When CeOs2B2 [Fddd] is calculated with r²SCAN+rVV10, the density is 12.17 g cm⁻³, the formation energy with respect to competing phases is -38 meV per atom, the cohesive energy is 7.33 eV/atom and the N(E_F) is 0.87 per eV per atom.

When copper is calculated with DFT-r2SCAN, the density is 9.22 g cm⁻³, the formation energy with respect to competing phases is 0 meV per atom, the cohesive energy is 3.89 eV/atom and the N(E_F) is 0.28 per eV per atom. Experimentally, it has a density of 8900 kg/m³ (300 K) and a cohesive energy of 337 kJ/mol (fcc, 0 K).

When Ca15FeS16 [I4/mmm] is calculated with DFT-r2SCAN, the density is 2.68 g cm⁻³, the formation energy with respect to competing phases is 32 meV per atom and the cohesive energy is 4.91 eV/atom.

We ran DFT-r2SCAN on Si31P [I-43m] and found that its density is 2.34 g cm⁻³, its formation energy with respect to competing phases is 21 meV per atom, its cohesive energy is 4.62 eV/atom and its N(E_F) is 0.16 per eV per atom.

When antiperovskite La3InO [Pm-3m] is calculated with r²SCAN+rVV10, the density is 7.01 g cm⁻³, the formation energy with respect to competing phases is -75 meV per atom, the cohesive energy is 5.26 eV/atom and the N(E_F) is 0.52 per eV per atom.

We ran r²SCAN+rVV10 on Os2B3 [P6_3/mmc] and found that its density is 14.42 g cm⁻³, its formation energy with respect to competing phases is -30 meV per atom, its cohesive energy is 7.49 eV/atom and its N(E_F) is 0.16 per eV per atom. When Os2B3 (P63/mmc) is measured, the density is 14.48 g/cm³ (hexagonal, theoretical density).

When silicon is calculated with DFT-r2SCAN, the density is 2.31 g cm⁻³, the formation energy with respect to competing phases is 0 meV per atom and the cohesive energy is 4.67 eV/atom. Experiment gives it a density of 2.328 g/cm³ (cubic, 300 K) and a cohesive energy of 450 kJ/mol, or 4.66 eV per atom (heat of vaporisation).

We ran DFT-r2SCAN on Sc2Au3 [I4/mmm] and found that its density is 12.04 g cm⁻³, its formation energy with respect to competing phases is 10 meV per atom, its cohesive energy is 4.52 eV/atom and its N(E_F) is 0.45 per eV per atom.